Crystal & Symmetry & Case & Theory & a-axis κ_ph within one 100 nm crystallite [W m-1 K-1] & Intragrain lattice thermal conductivity along b for a grain size of 100 nm [W m-1 K-1] & c-axis lattice thermal conductivity of a single 100 nm grain [W m-1 K-1] \\
\hline
rhombohedral ScH2Br & R-3m & temperature: 300 K & r2SCAN+rVV10 & 7.2 & 7.2 & 0.78 \\